DFT results

Task: estimate the r2SCAN result for tetragonal RbPdP [P4/nmm].
Answer: ρ$_{ph}$(300 K) along the most conductive axis 51.15 μΩ cm, resistivity anisotropy ρ$_{max}$/ρ$_{min}$ 12.33, electrical resistivity due to phonon scattering at 77 K, calculated with Ziman's formula and the r2SCAN functional 15.78 μΩ cm, phonon-limited (1/ρ)(dρ/dT) at T = 300 K from r2SCAN 0.346 % per K, Drude momentum relaxation time at T = 300 K calculated with r²SCAN 4.6 fs and intraband plasma energy at the r2SCAN level 3.81 eV

Task: estimate the r²SCAN+rVV10 result for tetragonal LuZrReZn [P4mm].
Answer: magnetic moment per atom 0.00 μ_B/atom

Q: What does r²SCAN, quasi-harmonic to first order give for tetragonal CuIn$_{3}$P$_{2}$S$_{2}$ [P-4m2]?
A: The r²SCAN orientation-averaged coefficient of linear thermal expansion at 300 K is 7.1 ×10⁻⁶ K⁻¹, the r²SCAN mean coefficient of linear thermal expansion (CLTE) between 300 and 1000 K is 7.8 ×10⁻⁶ K⁻¹, the thermodynamic Gruneisen parameter γ$_{th}$ at T = 300 K from the r2SCAN meta-GGA is 0.90, the r2SCAN thermal pressure coefficient at 300 K is 1.45 MPa/K, the r2SCAN a-axis CTE at 300 K is 7.9 ×10⁻⁶ K⁻¹ and the r2SCAN b-axis CTE at 300 K is 7.9 ×10⁻⁶ K⁻¹.

Task: estimate the r2SCAN result for hexagonal TiS [P-6m2].
Answer: formation energy -1.65 eV per atom
Experiment gives TiS (P63/mmc) a formation enthalpy of -65 kcal/mol (298 K).